CaMg₂Al (Cmcm) by r²SCAN -> mean Ca Bader volume 16.7 Å3, mean Mg Bader volume 16.0 Å3, mean Al Bader volume 52.1 Å3
Ba₂AcNbO₆ (R3̄) by r²SCAN -> mean Ba Bader volume 24.1 Å3, mean Ac Bader volume 20.8 Å3, mean Nb Bader volume 8.9 Å3, mean O Bader volume 15.0 Å3
Ta₃Nb₂Mo₂ (R3̄m) by r²SCAN -> zz component of the Nb electric-field-gradient tensor in its principal axis system 0.86 ×10²¹ V/m², quadrupole asymmetry parameter for niobium 0.00, Nb quadrupolar coupling magnitude 6.62 MHz, highest NQR transition frequency for Nb 1.10 MHz
Cu2Fe2Ge4O13 (P21/m) by r2SCAN+U -> me* (DOS) 23 m₀, Nc at 300 K 2.7e+21 per cm³, separation between the lowest conduction band and the next one of the same spin 0.00 eV, effective hole mass 16 m₀, hole DOS mass mdh 11 m₀, Nv at 300 K 8.6e+20 per cm³
Ho₅Ge₃C (P6₃/mcm) by r²SCAN -> zz component of the Ge electric-field-gradient tensor in its principal axis system 9.84 ×10²¹ V/m², quadrupole asymmetry parameter for germanium 0.20, Ge quadrupolar coupling magnitude 46.7 MHz, highest NQR transition frequency for Ge 7.75 MHz, zz component of the C electric-field-gradient tensor in its principal axis system -1.18 ×10²¹ V/m², quadrupole asymmetry parameter for carbon 0.00
CaZn7Al5 (Imm2) by r²SCAN -> zz component of the Ca electric-field-gradient tensor in its principal axis system 1.15 ×10²¹ V/m², quadrupole asymmetry parameter for calcium 0.65, Ca quadrupolar coupling magnitude 1.14 MHz, highest NQR transition frequency for Ca 0.233 MHz
Pd₅AuBi₂ (Pmma) by r²SCAN -> reflectivity for light of wavelength 450 nm 55 %, reflectivity for light of wavelength 550 nm 52 %, reflectivity for light of wavelength 633 nm 55 %, reflectivity for light of wavelength 650 nm 55 %
RbCl₄F (C2/c) by r2SCAN+rVV10 -> theoretical min. direct gap 2.66 eV
MgMn₆(PO₄)₆ (P1) by r2SCAN+U -> number of electrons in occupied 3d states per Mn atom 5.0, Mn 3d-band center vs. VBM (occupied states) -3.27 eV, number of electrons in occupied 3p states per P atom 1.0, P 3p-band center vs. VBM (occupied states) -5.96 eV, number of electrons in occupied 2p states per O atom 5.1, O 2p-band center vs. VBM (occupied states) -3.82 eV
Ag2Au7Zn2 (P-1) by r²SCAN -> N(EF) with SOC 0.27 per eV per atom
Zn(HSeO₃)₂·4H₂O (C2/c) by r2SCAN+rVV10 shifted to the HSE06 gap -> n∞ 1.61, high-frequency dielectric constant 2.61, refractive index at 589 nm 1.63, zero-frequency electronic birefringence Δn(0) 0.074, Δn at 589 nm 0.079, νd 50
YAl₃C₃ (P6₃/mmc) by GW (G0W0@HSE06) -> theoretical min. direct gap 1.98 eV, renormalisation factor Z at the valence-band maximum 0.78, CBM quasiparticle weight Z 0.81, theoretical SOC-corrected band gap 0.91 eV, theoretical smallest same-k valence-to-conduction gap with SOC 1.97 eV
Li2Sr2ZrS5 (C2/m) by r2SCAN shifted to the HSE06 gap -> theoretical blueshift of the absorption onset from the bandgap 0.80 eV, direct optical absorption onset E_onset at 10 μm⁻¹ 3.40 eV, 589 nm absorption coefficient due to k-conserving transitions 0.088 per μm, ideal solar conversion efficiency of a 0.5 micron thick PV cell without phonon-assisted absorption 11.1 %
TiVCo (Amm2) by r²SCAN -> lightness in the CIE L*a*b* color space 82, a* value 0.00, colour coordinate b* 2, CIELAB chroma C* 2
Sc₂MgPd₉ (P4/mmm) by r²SCAN -> imaginary part of the interband dielectric function at 3 eV 11, imaginary part of the interband dielectric function at 5 eV 6.5
Tl₃Cd₂Cl₇ (Pbam) by r2SCAN+rVV10 -> volume per atom 27.8 Å3/atom